binary-encounter-Bethe (BEB) theory on Hartree-Fock orbitals with an ωB97M-V threshold run on gaseous H2NCH2CH2NH2, name: ethylenediamine finished: maximum total electron-impact ionization cross section = 10.4 Å²
ωB97X-D3(BJ) run on reaction of VOCl₃ with SiH₄ to form VO(SiH₃)Cl₂ and HCl in the gas phase finished: ΔS‡ (298 K, 1 bar, singlet path, vs. separated reactants) = -132.5 J/(mol K), zero-point energy of the singlet transition state relative to the separated reactants = -1.5 kJ mol⁻¹
r2SCAN+rVV10 run on coincidence interface of NiAl(110) with O-terminated α-quartz SiO2(0001), near-coincidence 15:8 cell, rotated through 30°, SiO₂ layer under 2.9% and 0.8% in-plane strain (remark: not checked against measurements; an idealized interface; a lower structure may exist; the partner has distorted; the bare oxygen-rich face may have a lower form; its electronic or magnetic state is unsure) finished: work of separation between the interfacial NiAl layer and the rest of the NiAl = 3.80 J m⁻²
hybrid DFT (HSE06) run on sphalerite ZnSe, Be_Zn, uncharged (remark: a lower structure may have been missed; this charge state may not be the stable one) finished: radial distance R of the 4 nearest Se atoms from Be = 2.29 Å, stretching force constant between beryllium and each of its 4 nearest selenium atoms = 2.8 eV/Å²
r2SCAN+rVV10 run on hydroxylated α-Al2O3(1-102), with 4.1 terminal OH and 4.1 bridging OH per nm², reaction O-H* + SiMe3(NMe2) → O-SiMe3* + HNMe2 (first ligand exchange), cell cross-section 1.22 nm² parallel to the surface (remark: other bonds change too; the saddle may be that of another motion) finished: zero-point energy correction to the activation energy from the adsorbed state = 0.03 eV, ΔZPE of the transition state relative to the separated reactants = 0.07 eV
r2SCAN+rVV10//rev-vdW-DF2 run on reaction Ir(C2H4)2(acac)(g) + 3 (CH3)2NNH2(g) → Ir(s) + 3 CH3NCH2(g) + 2 C2H4(g) + 3 HCN(g) + 2 CO(g) + 13/2 H2(g), acac: acetylacetonate (remark: this method missed its lab check, putting depositions too far uphill) finished: ΔE_rxn (electronic) = 9.72 eV, reaction free energy ΔG(T = 200 °C, p_i = 1 bar for each gas) = -1.02 eV, reaction free energy ΔG(T = 300 °C, p_i = 1 bar for each gas) = -2.83 eV, reaction free energy ΔG(T = 400 °C, p_i = 1 bar for each gas) = -4.66 eV
rev-vdW-DF2 run on 1,3-cyclohexadiene adsorbed on Ru(101̄1), 1.59 nm² cell, chd: 1,3-cyclohexadiene (remark: at best metastable in rev-vdW-DF2) finished: φ (coverage 0.6 nm⁻²) = 4.50 eV, Bader net charge per adsorbed species (mean) at 0.6/nm² = -0.44 e, φ (coverage 2.5 nm⁻²) = 3.66 eV, Bader net charge per adsorbed species (mean) at 2.5/nm² = -0.49 e
ωB97M-V//ωB97X-D3(BJ) run on GaH₃⁺ (weakly bound cluster of fragments) + H₂O + 2e⁻ product channel of electron collisions with GaH₃(OH₂) in the gas phase (remark: not checked against measurements) finished: thermochemical threshold E_th(0 K) = 10.70 eV
HISS run on Cl_i defect in amorphous Ga-Zn oxide, cation ratio Ga:Zn = 2:1, at a site where it rests at charge -1 as a chloride ion, with Cl bonded to Zn at 2.48 Å, Zn at 2.56 Å, Ga at 2.70 Å, Zn at 2.77 Å, Fermi level at the conduction band minimum, against ½Cl2 (remark: a learned potential made the glass; not checked against measurements; one site in one model) finished: E_f (q = -1) = -2.40 eV
r2SCAN-D4//ωB97X-D3(BJ) run on electron-impact cracking of CHF₂OCH₃ gas to CH₃OCF₂⁺ + H + 2e⁻, parent molecule: difluoromethyl methyl ether finished: thermochemical threshold E_th(0 K) = 11.44 eV
RPBE on rescaled PBEsol geometries run on Pt in Fm-3m (remark: not checked against measurements) finished: bulk ballistic G/A along [100] (T = 300 K) = 2.06 ×10¹⁵ S/m²
PW6B95-D3(BJ)//ωB97X-D3(BJ) run on the gas-phase abstraction WOCl4 + CH3 → WOCl3 + CH3Cl (remark: the same calculation in ωB97M-V missed its lab check on activation energies; strong spin-orbit coupling is left out) finished: enthalpy of activation at 298 K (doublet pathway, from separated reactants) = -4.6 kJ mol⁻¹
HISS + one-dimensional multiphonon theory with HSE06 coupling run on β-Si₃N₄, N_Si, total magnetization (μB): 0 for q = -1, 1 for q = -2 (remark: other routes probably dominate; such values missed their lab check badly, and real capture can be far faster) finished: direct MPE hole capture cross section at 300 K (initial charge -2) = 4.9e-19 cm²
DFT-PBEsol run on C at the bcc Mo Σ9 (114)[11̄0] symmetric tilt GB, one impurity atom per 0.84 nm² (remark: only its sign in r2SCAN was checked against measurements) finished: Rice-Wang ΔW_sep per solute, most favorable free-surface site on either side of the fracture (< 0 embrittling) = 0.46 eV
PBE0-D3(BJ)//ωB97X-D3(BJ) run on gas-phase dissociative ionization e⁻ + Rh(acac)(chd) → Rh(acac)⁺ + chd + 2 e⁻, acac: acetylacetonato, chd: 1,3-cyclohexadiene (remark: not checked against measurements) finished: thermochemical threshold E_th(0 K) = 10.02 eV
PBEsol ΔSCF on r2SCAN+rVV10 geometries run on bare RuAl(110), surface Al atom (bonded to 6 Ru and 3 Al, and to Cl of the adsorbate; level with the adsorbate-free surface's top heavy atom; one of 2 alike) beside reacted WCl5 (split into Cl3W (on Al and Ru) and 2 × Cl (on Al and Ru)), coverage 1.00 per nm² (remark: its lab check passed, but had no case like this; other products may be lower) finished: Al 2p3/2 CLS relative to the substrate component = 0.62 eV